We ran optB88-vdW//r2SCAN+rVV10 on the reaction O-H* + Ru(dmbd)(CO)3 → O-Ru(CO)3(dmbd·H)* (Ru(dmbd)(CO)3 = tricarbonyl(2,3-dimethylbutadiene)ruthenium) at a full inhibitor layer of butylphosphonic acid (bound by BuPO3H2 + OH* → PC4H10O3* + H2O; 3.4 per nm²) on amorphous SiO2 with 4.1 OH per nm² (1.45 nm² cell) (remark: not checked against measurements; from a constrained structure, not a true saddle; one patch of a glass that a learned potential made; the slab has a lower form) and found that its transition-state energy relative to the separated reactants is 4.41 eV and its ETS − EIS, with the adsorbed state as initial state (IS) is 5.41 eV.
When the reaction HfCl4 → HfCl3* + Cl* at a full inhibitor layer of 2,2,6,6-tetramethyl-3,5-heptanedione (enol) (bound by Hthd → C11H19O2* + ½ H2; 1.9 per nm²) on bare Ru(0001) slab (1.57 nm² cell) is calculated with rev-vdW-DF2//r2SCAN+rVV10 (remark: not checked against measurements; a higher saddle may lie on the way; other bonds change too; the inhibitors move aside, over an unknown barrier), the transition-state energy relative to the separated reactants is -1.94 eV and the ΔETS, inhibited minus uninhibited surface, each at its best site is 0.38 eV.
When the reaction Mo(CO)6 → Mo(CO)5* + CO at a full inhibitor layer of (dimethylamino)dimethyl(octyl)silane (bound by SiMe2(nOct)(NMe2) + H* → SiC10H23* + C2H7N; 2.7 per nm²), less one molecule per cell, on amorphous Al2O3 surface with an OH density of 7.2 nm⁻² (1.11 nm² cell) is calculated with optB88-vdW//r2SCAN+rVV10 (remark: not checked against measurements; an unconfirmed saddle; one patch of a glass that a learned potential made; the slab has a lower form), the transition-state energy relative to the separated reactants is 1.01 eV and the ETS − EIS, with the adsorbed state as initial state (IS) is 1.76 eV.
When the reaction HfCl4 → HfCl3* + Cl* at a full inhibitor layer of trimethoxy(propyl)silane (bound by Si(nPr)(OMe)3 → SiC5H13O2* + CH2O* + ½ H2; 2.0 per nm²), less one molecule per cell, on bare W(110) slab (1.48 nm² cell) is calculated with optB88-vdW//r2SCAN+rVV10 (remark: not checked against measurements; the reference layer relaxed to a lower form), the transition-state energy relative to the separated reactants is -2.71 eV, the ΔETS, inhibited minus uninhibited surface, each at its best site is -0.26 eV and the adsorbed-product state energy with respect to the isolated reactants is -2.74 eV.